First-principles data

Task: estimate the r2SCAN+rVV10 result for Rb2Cr3Mo3S6 [P-6].
Answer: volume 20.8 Å³/atom

Task: estimate the r2SCAN result for ThIr2Sn2 [P4/nmm].
Answer: volume 21.4 Å³/atom

Q: What does r2SCAN+rVV10 give for MnAs2S4 [Ibam]?
A: The volume is 24.9 Å³/atom.

Task: estimate the r2SCAN result for BaAuSnGe2 [I4mm].
Answer: volume 24.8 Å³/atom

Task: estimate the r2SCAN+U result for Ac2NiCoO6 [C2/m].
Answer: volume 12.0 Å³/atom

Task: estimate the r2SCAN+rVV10 result for Li2LuYTe4 [P-3m1].
Answer: volume 27.7 Å³/atom

Q: What does r2SCAN give for TiMn4BeGa2 [I41/amd]?
A: The volume is 13.4 Å³/atom.

Task: estimate the r2SCAN+U result for LiV2F6 [R3].
Answer: volume 11.7 Å³/atom